We ran DFT (r2SCAN) on oxygen interstitial (O_i) in low-density amorphous InGaZnO$_{4}$, density 5.53 g/cc (remark: a learned potential made the glass; not checked against measurements; it may sooner change its charge at most sites; a lower hop is often missed) and found that its standard deviation over sites of the lowest single-hop barrier (charge 0, the O-O bond passes to another pair of O) is 0.20 eV. We ran hybrid DFT (HSE06) on interstitial O in amorphous In-Ga-Zn oxide (In:Ga:Zn = 2:1:3) (remark: a learned potential made the glass; not checked against measurements; it may sooner change its charge at most sites; a lower hop is often missed) and found that its standard deviation over sites of the lowest single-hop barrier (charge 0, the O-O bond passes to another pair of O) is 0.17 eV. When fluorine incorporated in place of oxygen in an amorphous In-Zn-O network (In-to-Zn ratio of 5 to 1) is calculated with HISS (remark: a learned potential made the glass; not checked against measurements; a lower hop is often missed; one hop doesn't show how mobile it is; the sites that gave a value needn't be typical), the standard deviation over sites of the lowest single-hop barrier (charge +1, F moves to another place) is 0.62 eV. We ran HSE06 (relaxed in HSE06) on fluorine interstitial (F_i) in amorphous Ga-Zn oxide with Ga:Zn = 5:1 (remark: a learned potential made the glass; not checked against measurements; a lower hop is often missed; one hop doesn't show how mobile it is) and found that its standard deviation over sites of the lowest single-hop barrier (charge -1, F moves to another place) is 0.34 eV.